{"formula": "hydroxylated α-cristobalite SiO2(101) (single silanols, 4.9 OH/nm²)", "case": "band of the symmetric C-H stretch of CH3 bonded to Si (3 modes per cell) at the reacting site after the step Hf-O-H* + SiMe3(NMe2) → Hf-O-SiMe3* + HNMe2 (earlier: HfCl4 binds at O-H and loses Cl as HCl, then H2O replaces the grafted group's Cl with OH, releasing HCl (three times)), 1.6 nm² cell", "xc": "r2SCAN+rVV10", "remark": "the product may have lower forms", "d_avg of the bonds involved in the stretching mode [Å]": 1.095, "k_∥ (Cartesian, interatomic, along the bond) [eV/Å²]": 30.0}
{"formula": "amorphous InGaZnO4 surface model (OH coverage = 6.9 nm⁻²)", "case": "band of the O-H stretch of OH bonded to Ga (one mode per cell) at the reacting site before the step O-H* + Si(OEt)4 → O-Si(OEt)3* + EtOH, 1.2 nm² cell", "xc": "rev-vdW-DF2", "remark": "one small patch, and a learned potential made the glass", "d_avg of the bonds involved in the stretching mode [Å]": 0.973}
{"formula": "β-Si3N4(0001) covered with NH2 (6.0 nm⁻²) and NH (6.0 nm⁻²)", "case": "band of the antisymmetric N-C stretch of CH3 bonded to N (one mode per cell) at the reacting site after the step N-H* + SiMe3(NMe2) → N-SiMe2(NMe2)* + CH4, 1.5 nm² cell", "xc": "DFT (PBEsol)", "remark": "the product may have lower forms", "d_avg of the bonds involved in the stretching mode [Å]": 1.447}
{"formula": "Si(100)-(2×1)-H phase with all dimers doubly occupied as H–Si–Si–H", "case": "band of the antisymmetric N-C stretch of CH3 bonded to N (mixed with the rock of CH3 bonded to N; one mode per cell) at the reacting site after the step Si-H* + Mo(NtBu)2(NMe2)2 → Si-Mo(NtBu)2(NMe2)* + HNMe2, 1.2 nm² cell", "xc": "rev-vdW-DF2", "remark": "the product may have lower forms", "d_avg of the bonds involved in the stretching mode [Å]": 1.460}
{"formula": "germanium (001) (clean, 2x1 reconstruction)", "case": "band of the antisymmetric Ge-H stretch of GeH3 bonded to Ge (2 modes per cell) at the reacting site after the step GeH4(g) → GeH3* + H* (at the two atoms of one dimer (bare Ge and bare Ge)), 2.6 nm² cell", "xc": "rev-vdW-DF2", "remark": "the product may have lower forms", "d_avg of the bonds involved in the stretching mode [Å]": 1.543}
{"formula": "hydroxylated α-Al2O3(0001) surface with 15.3 bridging OH groups per nm²", "case": "band of the antisymmetric Hf-O stretch of OH bonded to Hf (the lower in wavenumber of 2 such; one mode per cell) at the reacting site before the step O-H* + O-Hf(OH)3* → (O)2Hf(OH)2* + H2O (earlier: HfCl4 binds at O-H and loses Cl as HCl, then H2O replaces the grafted group's Cl with OH, releasing HCl (three times)), 1.4 nm² cell", "xc": "rev-vdW-DF2", "d_avg of the bonds involved in the stretching mode [Å]": 2.034}
{"formula": "OH-covered monoclinic HfO2(-111) (2.3 terminal OH nm⁻², 2.3 bridging OH nm⁻²)", "case": "band of the Mo-C stretch of C bonded to Mo and O (mixed with the skeletal bend at C bonded to Mo and O; the lower in wavenumber of 2 such; one mode per cell) at the reacting site after the step Mo(CO)6 → Mo(CO)5* + CO, 1.3 nm² cell", "xc": "rev-vdW-DF2", "remark": "the product may have lower forms", "d_avg of the bonds involved in the stretching mode [Å]": 2.068}
{"formula": "clean (0001) surface of ruthenium", "case": "band of the Ru-F stretch of F bonded to Ru and W (2 modes per cell) at the reacting site after the step WF4* → WF3* + F* (earlier: WF6 dissociates at its bond to F, then the fragment gives F to the face), 1.0 nm² cell", "xc": "rev-vdW-DF2", "remark": "the product may have lower forms", "d_avg of the bonds involved in the stretching mode [Å]": 2.234}
{"formula": "clean (111) surface of aluminum", "case": "band of the antisymmetric Ru-Al stretch of Al bonded to eight Al and Ru (mixed with the motion of the slab's own bonds; one mode per cell) at the reacting site after the step RuCp2 → Ru(C5H5)* + C5H5*, 1.1 nm² cell", "xc": "rev-vdW-DF2", "remark": "the product may have lower forms", "d_avg of the bonds involved in the stretching mode [Å]": 2.385}
{"formula": "bare Mo(110)", "case": "band of the symmetric Mo-C stretch of C bonded to three Mo, O and W (mixed with the skeletal bend at C bonded to three Mo, O and W; the higher in wavenumber of 2 such; one mode per cell) at the reacting site after the step W(CO)6 → W(CO)5* + CO*, 1.1 nm² cell", "xc": "rev-vdW-DF2", "remark": "the product may have lower forms", "d_avg of the bonds involved in the stretching mode [Å]": 2.244}
{"formula": "clean monoclinic WO3(001) surface", "case": "band of the W-O stretch of O bonded to Hf and W (one mode per cell) at the reacting site after the step HfCl4 → HfCl3* + Cl*, 1.1 nm² cell", "xc": "r2SCAN+rVV10", "remark": "the product may have lower forms", "d_avg of the bonds involved in the stretching mode [Å]": 1.807, "k_∥ (Cartesian, interatomic, along the bond) [eV/Å²]": 28.1}
{"formula": "bare hexagonal La2O3(0001)", "case": "band of the antisymmetric N-C stretch of CH3 bonded to N (mixed with the rock of CH3 bonded to N; one mode per cell) at the reacting site after the step SiMe3(NMe2) → SiMe3* + NMe2*, 1.2 nm² cell", "xc": "rev-vdW-DF2", "remark": "the product may have lower forms", "d_avg of the bonds involved in the stretching mode [Å]": 1.456}
{"formula": "bare W(110)", "case": "band of the symmetric W-O stretch of O bonded to Mo and three W (one mode per cell) at the reacting site after the step MoO2Cl* → MoO2* + Cl* (earlier: MoO2Cl2 dissociates at its bond to Cl), 1.1 nm² cell", "xc": "DFT (PBEsol)", "remark": "other bonds also changed, which the equation doesn't show; the product may have lower forms", "d_avg of the bonds involved in the stretching mode [Å]": 2.140}
{"formula": "clean (001) surface of Si0.5Ge0.5, 2×1-reconstructed", "case": "band of the antisymmetric C-H stretch of CH3 bonded to Si (2 modes per cell) at the reacting site after the step SiH3CH3(g) → SiH2CH3* + H* (at the two atoms of one dimer (bare Si and bare Si)), 2.5 nm² cell", "xc": "rev-vdW-DF2", "remark": "the product may have lower forms", "d_avg of the bonds involved in the stretching mode [Å]": 1.102}
{"formula": "clean (111) surface of rhodium", "case": "band of the antisymmetric Rh-N stretch of NH bonded to N and two Rh (one mode per cell) at the reacting site after the step N2H4 → NHNH2* + H* (N2H4 dissociates at a bond to H), 1.0 nm² cell", "xc": "r2SCAN+rVV10", "remark": "the product may have lower forms", "d_avg of the bonds involved in the stretching mode [Å]": 2.062, "k_∥ (Cartesian, interatomic, along the bond) [eV/Å²]": 6.7, "contrib. of named motion to band [%]": 66}
{"formula": "NH2/H-terminated AlN(10-10) (one NH2 on each surface Al, one H on each surface N)", "case": "band of the antisymmetric Al-N stretch of NH bonded to three Al (one mode per cell) at the reacting site after the step N-H* + Hf(NEtMe)4 → N-Hf(NEtMe)3* + HNEtMe, 0.9 nm² cell", "xc": "rev-vdW-DF2", "remark": "the product may have lower forms", "d_avg of the bonds involved in the stretching mode [Å]": 1.891}